Computed values

B3LYP-D4/C-PCM predicts that the second transition state in the aqueous cleavage of the Ge-N bond of Ge(OH)3-NHGe(OH)3 (a cluster model of the oxidised surface of a nitride of Ge) by H3PO4 (3 further explicit waters, etchant at 1 mol/L, associative path; at this point: Ge-N breaks) has a germanium–nitrogen separation along the bond to the leaving group of 2.835 Å and a magnitude of the imaginary vibrational frequency of 61 cm^-1.